{"formula": "KZn2AlO4", "sg": "I-42m", "xc": "EV93", "remark": "doubtful", "hole mass (harmonic mean over directions) [m_e]": 2.805}
{"formula": "CaMg2Sb2", "sg": "P-3m1", "case": "+2% biaxial strain in the (0001) plane", "xc": "DFT-LDA", "hole mass (harmonic mean over directions) [m_e]": 0.190}
{"formula": "CaAl2C2", "sg": "P-3m1", "xc": "DFT (PBEsol)", "hole mass (harmonic mean over directions) [m_e]": 0.467, "shear modulus (Hill average) [GPa]": 112.4, "Young's modulus (Hill average) [GPa]": 261.8, "elastic constant C11 [GPa]": 305.4, "elastic constant C12 [GPa]": 63.91}
{"formula": "MgGeS2", "sg": "P63mc", "xc": "SCAN+rVV10", "hole mass (harmonic mean over directions) [m_e]": 0.872}
{"formula": "ordered Cs0.5Rb0.5Au", "sg": "P4/mmm", "xc": "r2SCAN+D3(BJ)", "hole mass (harmonic mean over directions) [m_e]": 0.170}
{"formula": "BaSbAsO6", "sg": "P312", "xc": "TM", "remark": "doubtful", "hole mass (harmonic mean over directions) [m_e]": 3.325}
{"formula": "Cd3HgZn2TeSe5", "sg": "Cm", "xc": "HSEsol", "hole mass (harmonic mean over directions) [m_e]": 0.222, "energy of mixing from Cd3HgZn2Te6 and Cd3HgZn2Se6 in the Cm structure [meV/atom]": 8.839}
{"formula": "ordered K0.5Na0.5ZnP", "sg": "P-3m1", "xc": "SOGGA", "hole mass (harmonic mean over directions) [m_e]": 0.203, "shear modulus (Hill average) [GPa]": 30.92, "Young's modulus (Hill average) [GPa]": 75.15, "elastic constant C11 [GPa]": 142.4, "elastic constant C12 [GPa]": 42.82}
{"formula": "ordered Cd0.75Zn0.25Te0.5S0.5", "sg": "Pmm2", "xc": "r2SCAN meta-GGA", "hole mass (harmonic mean over directions) [m_e]": 0.260, "highest zone-centre vibration of the computed cell [cm⁻¹]": 275.9, "energy of mixing from Cd3ZnS4 and Cd3ZnTe4 in the Pmm2 structure [meV/atom]": 40.86}
{"formula": "MgBi2ZrO6", "sg": "R-3", "xc": "SCAN+rVV10", "remark": "doubtful", "hole mass (harmonic mean over directions) [m_e]": 1.629}
{"formula": "BaCaSn3O8", "sg": "Cm", "xc": "DFT-LDA", "hole mass (harmonic mean over directions) [m_e]": 2.659}
{"formula": "ordered Ba0.25Sr0.75Cl2", "sg": "Pm-3m", "xc": "r2SCAN meta-GGA", "hole mass (harmonic mean over directions) [m_e]": 1.125, "highest zone-centre vibration of the computed cell [cm⁻¹]": 210.1, "energy of mixing from SrCl2 and BaCl2 in the Fm-3m structure [meV/atom]": 6.526}
{"formula": "CsBrCl2", "sg": "P63/mmc", "xc": "r2SCAN meta-GGA", "remark": "doubtful", "hole mass (harmonic mean over directions) [m_e]": 2.337}
{"formula": "ordered Sn0.125Si0.875C", "sg": "F-43m", "xc": "mBJ", "hole mass (harmonic mean over directions) [m_e]": 0.566}
{"formula": "B3N2P", "sg": "R32", "xc": "r2SCAN+rVV10", "hole mass (harmonic mean over directions) [m_e]": 0.855}
{"formula": "Cs2SiCl5Br", "sg": "I4mm", "xc": "PBEsol+D3", "hole mass (harmonic mean over directions) [m_e]": 1.369}
{"formula": "ordered AgAl0.5Ga0.5STe", "sg": "P1", "xc": "BEEF-vdW", "hole mass (harmonic mean over directions) [m_e]": 0.305, "energy of mixing from AgAlSTe and AgGaSTe in the Cc structure [meV/atom]": 0.764}
{"formula": "LiNbPtHg", "sg": "F-43m", "xc": "WC", "hole mass (harmonic mean over directions) [m_e]": 0.280}
{"formula": "ordered LiBr0.2I0.8", "sg": "I4/mmm", "xc": "r2SCAN meta-GGA", "remark": "doubtful", "hole mass (harmonic mean over directions) [m_e]": 0.999}
{"formula": "AgZnScSe3", "sg": "Cm", "xc": "r2SCAN+D3(BJ)", "remark": "doubtful", "hole mass (harmonic mean over directions) [m_e]": 0.689}
{"formula": "LuYO4", "sg": "Cm", "xc": "DFT (PBEsol)", "hole mass (harmonic mean over directions) [m_e]": 1.972, "shear modulus (Hill average) [GPa]": 67.88, "Young's modulus (Hill average) [GPa]": 178.9, "Poisson's ratio (Hill average)": 0.318, "longitudinal speed of sound in a polycrystal [km/s]": 5.869}
{"formula": "MgTiSe3", "sg": "R-3", "xc": "GLLB-SC", "hole mass (harmonic mean over directions) [m_e]": 0.388}
{"formula": "HfPt2S6", "sg": "R-3", "xc": "r2SCAN+D3(BJ)", "hole mass (harmonic mean over directions) [m_e]": 1.136}
{"formula": "SnSeS4", "sg": "P2/m", "xc": "optB88-vdW", "hole mass (harmonic mean over directions) [m_e]": 0.540, "shear modulus (Hill average) [GPa]": 21.17, "Young's modulus (Hill average) [GPa]": 53.26, "Poisson's ratio (Hill average)": 0.258}